[DD-RSH-CAM] calcium magnesium oxide Ca₂MgO₃ (space group P3̄m1, trigonal): theoretical smallest direct gap = 7.587 eV
[DFT-PBEsol] GeTl₂Se₂O₈ (space group R3̄m, rhombohedral): hole mass (harmonic mean over directions) = 2.381 m_e, shear modulus (Hill average) = 11.00 GPa, Young's modulus (Hill average) = 29.74 GPa, elastic constant C11 = 65.31 GPa, elastic constant C12 = 34.18 GPa
[DFT-PBEsol] La2S2Se (space group Immm): electron effective mass = 0.70 electron masses
[DFT-PBEsol] VAu (space group P4/nmm): elastic constant C12 = 192.5 GPa, elastic constant C13 = 170.4 GPa, elastic constant C33 = 234.5 GPa, elastic constant C44 = 65.22 GPa, largest spin moment on one atom = 0.366 μB, Poisson's ratio (Hill average) = 0.393
[rev-vdW-DF2] ScBiOS₂ (space group Ima2, orthorhombic) (remark: doubtful): electron effective mass = 0.25 electron masses
[DFT-HSE06] Ga-Ag compound GaAg₃ (space group P6̄m2, hexagonal): density of states within about 0.2 eV of the Fermi level = 0.226 states/eV per atom
[DFT-r2SCAN] potassium lanthanum sulfide KLaS₂ (space group P6₃/mmc, hexagonal): electron effective mass = 0.75 electron masses
[PET-MAD-S 1.6 (machine-learned potential)] Au₃TaSe₂Te₂ (space group Cmm2, orthorhombic): lowest optical phonon at the zone centre (negative if imaginary) = 28.19 cm⁻¹, mean lattice thermal conductivity at 300 K = 1.042 W/(m K), mean lattice thermal conductivity at 300 K with a single isotope of each element = 1.045 W/(m K)
[DFT-r2SCAN] barium calcium zinc telluride BaCaZnTe₃ (space group Cmcm, orthorhombic), applied [001]–[100] shear of +2.25% (remark: without LO-TO splitting): highest zone-center phonon = 203 cm⁻¹
[r2SCAN+D3(BJ)] TeCl (space group C2/m, monoclinic): formation energy = -0.48 eV per atom
[DFT (LDA)] In₃GaAs₂Sb₂ (space group C2/m, monoclinic): volume = 23.5 Å³ per atom
[DFT-r2SCAN] lanthanum yttrium indium oxide LaYIn₂O₆ (space group Pmn2₁, orthorhombic): hole mass (harmonic mean over directions) = 1.111 m_e, highest zone-centre vibration of the computed cell = 616.5 cm⁻¹, energy of mixing from LaInO3 and YInO3 in the Pnma structure = 4.425 meV/atom
[SOGGA] magnesium zinc hafnium oxide Mg₃Zn₃HfO₈ (space group C2/m, monoclinic) (remark: doubtful): hole mass (harmonic mean over directions) = 0.833 m_e
[SevenNet-0 (machine-learned potential)] lanthanum palladium arsenide LaPdAs (space group I4₁md, tetragonal): elastic constant C44 = 17.77 GPa, Poisson's ratio (Hill average) = 0.396, longitudinal speed of sound in a polycrystal = 3.930 km/s, transverse speed of sound in a polycrystal = 1.632 km/s, elastic Debye temperature = 193.3 K
[sX-LDA] CaS (space group R3m): theoretical band gap = 3.12 eV; vs lab value: CaS (Fm-3m): band gap = 4.4 eV
[DFT-r2SCAN] Cd3ZnS3Te (space group P3m1), +3% biaxial strain in the (0001) plane, other dimensions held: energy relative to the unstrained cell = 16.34 meV/atom, mean in-plane stress, positive in tension = 3.133 GPa
[r2SCAN+rVV10] Ti8Fe2ZnCd (space group I4/mmm): volume = 15.5 Å³ per atom
[DFT-PBEsol] rhombohedral Bi, under uniaxial strain of +1.5% in the [11̄00] direction: density of states within about 0.2 eV of the Fermi level = 0.110 states/eV per atom, energy relative to the unstrained cell = 1.283 meV/atom, uniaxial stress, positive in tension = 0.789 GPa
[DFT-PBEsol] Cd₂Mg₄S₃Se₃ (space group P3m1, trigonal): electron effective mass = 0.17 electron masses
[DFT-HSE06] indium niobium oxide InNbO₄ (space group Cmmm, orthorhombic): density = 6.124 g/cm³, mean distance to the nearest neighbour = 1.995 Å, lattice constant a = 6.735 Å, lattice constant b = 6.979 Å, lattice constant c = 3.135 Å, mean distance from the In site to its 6 nearest neighbours = 2.156 Å
[DFT-r2SCAN] zinc germanide ZnGe₂ (space group Fm3̄m, cubic): formation energy = 0.32 eV per atom
[DD-r2SCANH] Ca₂AlAsO₆ (space group Fm3̄m, cubic): theoretical band gap = 5.50 eV
[DFT-PBEsol] calcium lanthanum palladium arsenide CaLaPd₂As₂ (space group P3̄m1, trigonal), under uniaxial strain of +2.4% in the [112̄0] direction: theoretical band gap = 0.00 eV
[AM05] NaRhF6 (space group R-3): density of states within about 0.2 eV of the Fermi level = 0.894 states/eV per atom, spin polarisation near the Fermi level = -99.96 %, largest spin moment on one atom = 1.117 μB
[PET-OMat-S (machine-learned potential)] Be₂Zn₃CdSe₂Te₄ (space group C2, monoclinic), under uniaxial strain of -2% in the [100] direction: energy relative to the unstrained cell = 1.483 meV/atom, uniaxial stress, positive in tension = -0.889 GPa
[vdW-DF3-opt1] V2Se (space group P4/nmm): volume = 15.5 Å³ per atom
[DFT-r2SCAN] chalcopyrite CuBSe₂ (space group I4̄2d, tetragonal), +1.5% (001) biaxial strain, out-of-plane dimension fixed: static dielectric constant = 10.1
[r2SCAN+D3(BJ)] KNaLiVTe₄ (space group I4̄, tetragonal): volume = 33.3 Å³ per atom
[DFT-PBEsol] Sr-Cu-Ga compound Sr₂CuGa (space group R3m, rhombohedral): bulk modulus = 22 GPa
[v2-sregTM] La-Ir-Ni compound La₂Ir₂Ni (space group Immm, orthorhombic), (001) in-plane biaxial strain of +3%: density of states within about 0.2 eV of the Fermi level = 0.518 states/eV per atom
[DFT-PBEsol] Ca-Mg-Tl compound CaMgTl₂ (space group Fm3̄m, cubic): bulk modulus = 40 GPa
[DFT-PBEsol] Y-Zr-Al compound YZr₃Al₈ (space group P3m1, trigonal) (remark: without LO-TO splitting): highest zone-center phonon = 467 cm⁻¹